Calculations on SnBGe10 (space group P1) (far pair) with DFT-PBEsol (remark: doubtful) yield an E(pair) − E(isolated defects) of 0.112 eV.